Calculated properties

Task: estimate the DFT-HSE06 result for the point defect Ir(Al) in ordered In₀.₂₅Al₀.₇₅As (P4̄3m) (ordered phase of the alloy).
Answer: PL FWHM (300 K, hole capture, initial charge -1) 0.23 eV

Q: What does DD-RSH-CAM give for Br on As's site in cubic BAs (F-43m)?
A: The PL FWHM (300 K, hole capture, initial charge 0) is 0.21 eV.

Q: What does DFT-HSE06 give for the point defect Be(Si) in hafnon (HfSiO₄)?
A: The photoluminescence linewidth at room temperature for recombination of a conduction-band electron with the defect in charge state -1 is 0.79 eV.

Task: estimate the DFT-HSE06 result for the point defect Fe(Li) in LiNbO3-type LiTaO₃ (remark: this method missed its lab check on levels).
Answer: PL FWHM (300 K, hole capture, initial charge +1) 0.69 eV

Q: What does DD-RSH-CAM give for Bi on C's site in Si2CN4 (Aea2) (remark: this method missed its lab check on levels)?
A: The photoluminescence linewidth at room temperature for recombination of a conduction-band electron with the defect in charge state 0 is 0.65 eV.

Task: estimate the DD-RSH-CAM result for the point defect Moᵢ in ferroelectric LiNbO₃ (R3c) (remark: a lower state may be missing; an unsure finite-size correction; a charge may not be stable; the guest may have taken a host atom's site; this method missed its lab check on levels).
Answer: PL FWHM (300 K, hole capture, initial charge +5) 0.85 eV

Task: estimate the DFT-HSE06 result for the point defect F(O) in alpha-NbO₂ (I4₁/a) (Wyckoff position 16f, coordinated by 3 Nb at 2.08 Å on average) (remark: a lower state may be missing; may be too shallow; this method missed its lab check on levels).
Answer: PL FWHM (300 K, hole capture, initial charge 0) 0.49 eV

Task: estimate the DD-RSH-CAM result for the point defect Liᵢ in yttrium aluminum garnet (Y₃Al₅O₁₂) (remark: a lower state may be missing; this method missed its lab check on levels).
Answer: PL FWHM (300 K, hole capture, initial charge 0) 0.68 eV

Task: estimate the DFT-HSE06 result for the point defect Pd(Cd) in CdTe.
Answer: photoluminescence linewidth at room temperature for recombination of a conduction-band electron with the defect in charge state 0 0.24 eV

Task: estimate the DFT-HSE06 result for the point defect Cd(Al) in ordered AlSb₀.₅As₀.₅ (P4̄m2) (ordered phase of the alloy) (remark: not converged with the cell's size; not checked against measurements).
Answer: photoluminescence linewidth at room temperature for recombination of a conduction-band electron with the defect in charge state 0 0.26 eV

Q: What does DD-RSH-CAM give for the point defect Y(Ba) in rhombohedral BaTiO₃ (remark: not converged with the cell's size; this method missed its lab check on levels)?
A: The PL FWHM (300 K, hole capture, initial charge 0) is 0.74 eV.

Q: What does DFT-HSE06 give for the point defect Co(Hf) in 1T-HfS₂ (remark: this method missed its lab check on levels)?
A: The photoluminescence linewidth at room temperature for recombination of a conduction-band electron with the defect in charge state 0 is 0.30 eV.

Task: estimate the DFT-HSE06 result for As on Se's site in MgZn3Se4 (P-43m) (an ordered alloy) (remark: not checked against measurements).
Answer: photoluminescence linewidth at room temperature for recombination of a conduction-band electron with the defect in charge state 0 0.40 eV

Task: estimate the DD-RSH-CAM result for the point defect O(P) in ordered Ga₀.₂₅Al₀.₇₅P (P4̄3m) (ordered phase of the alloy) (remark: a charge may not be stable; this method missed its lab check on levels).
Answer: PL FWHM (300 K, hole capture, initial charge 0) 0.42 eV

Q: What does DFT-HSE06 give for the point defect Br(F) in sellaite (MgF₂)?
A: The photoluminescence linewidth at room temperature for recombination of a conduction-band electron with the defect in charge state +1 is 0.76 eV.

Task: estimate the DFT-HSE06 result for the point defect Mn(Ga) in ordered Ga₀.₁₂₅Al₀.₈₇₅N (Cm) (ordered phase of the alloy) (remark: this method missed its lab check on levels).
Answer: photoluminescence linewidth at room temperature for recombination of a conduction-band electron with the defect in charge state 0 0.65 eV

Q: What does DD-RSH-CAM give for the point defect Kᵢ in ceria (CeO₂) (Fm3̄m) (remark: a lower state may be missing; this method missed its lab check on levels)?
A: The PL FWHM (300 K, hole capture, initial charge 0) is 0.65 eV.

Q: What does DFT-HSE06 give for the point defect Re(Al) in Al₇BN₈ (Cm) (alloy with ordered site occupancy, 4b crystallographic site with 4 adjacent nitrogen atoms, 1.90 Å away on average)?
A: The photoluminescence linewidth at room temperature for recombination of a conduction-band electron with the defect in charge state +2 is 0.68 eV.

Q: What does DFT-HSE06 give for the point defect Nb(Ga) in GaP?
A: The photoluminescence linewidth at room temperature for recombination of a conduction-band electron with the defect in charge state +1 is 0.22 eV.

Q: What does DD-RSH-CAM give for the point defect Rh(Ga) in ordered Ga₀.₈₇₅Al₀.₁₂₅As (F4̄3m) (ordered-alloy cell, site 4a, As coordination number 4, mean interatomic distance to these As atoms 2.46 Å) (remark: a charge may not be stable)?
A: The photoluminescence linewidth at room temperature for recombination of a conduction-band electron with the defect in charge state 0 is 0.21 eV.

Task: estimate the DD-RSH-CAM result for Be on Zr's site in ZrO2 (P42/nmc).
Answer: photoluminescence linewidth at room temperature for recombination of a conduction-band electron with the defect in charge state +3 0.96 eV

Q: What does DFT-HSE06 give for the point defect Ti(Al) in ordered Ga₀.₇₅Al₀.₂₅P (P4̄3m) (ordered phase of the alloy) (remark: this method missed its lab check on levels)?
A: The photoluminescence linewidth at room temperature for recombination of a conduction-band electron with the defect in charge state +1 is 0.23 eV.

Task: estimate the DFT-HSE06 result for the point defect Ni(Ga) in CuAu-I Ga₀.₅Al₀.₅As (ordered phase of the alloy) (remark: this method missed its lab check on levels).
Answer: photoluminescence linewidth at room temperature for recombination of a conduction-band electron with the defect in charge state 0 0.25 eV

Task: estimate the DFT-HSE06 result for the point defect Re(Al) in AlSb.
Answer: PL FWHM (300 K, hole capture, initial charge -1) 0.24 eV